{"compound": "(101) face of alpha-cristobalite SiO₂ carrying 4.9 hydroxyls per square nanometre as single silanols", "system": "N atom (in C16H42N4Zr; bonded to H, 2 C and Zr) of reacted Zr(NEt2)4 (turned into C16H42N4Zr (with H2 from the slab, on O)), adsorbed at a surface density of 0.61 × 10¹⁴ per cm²", "method": "HSE06 ΔSCF on r2SCAN+rVV10 geometries", "remark": "its lab check passed, but had no case like this; other products may be lower", "N 1s BE (vs. E_vac of the adsorbate-free surface, one-point calibration to experiment) [eV]": 405.75}
{"compound": "amorphous Si₃N₄ (NH₂: 4.3 nm⁻², NH: 4.3 nm⁻²)", "system": "surface N atom (bonded to H and 2 Si, and to Hf of the adsorbate; donating an H bond to N; 0.9 Å below the adsorbate-free surface's top heavy atom) beside reacted HfBr4 (split into Br3Hf (on N) and Br (on Si)), adsorbed at a surface density of 0.86 × 10¹⁴ per cm²", "method": "HSE06 ΔSCF on r2SCAN+rVV10 geometries", "remark": "its lab check passed, but had no case like this; one small patch, and a learned potential made the glass; the surface is metastable, as it has a lower form; other products may be lower", "N 1s BE (vs. E_vac of the adsorbate-free surface, one-point calibration to experiment) [eV]": 402.15, "N 1s CLS relative to the substrate component [eV]": 1.08}